r2SCAN+rVV10 predicts that tetragonal Ca2BrClF2 [P4mm] has a bromine 4p occupation number per atom of 5.7, an occupied Br 4p band center relative to the valence band maximum of -0.85 eV, a chlorine 3p occupation number per atom of 5.8, an occupied Cl 3p band center relative to the valence band maximum of -1.29 eV, a fluorine 2p occupation number per atom of 5.8 and an occupied F 2p band center relative to the valence band maximum of -3.52 eV.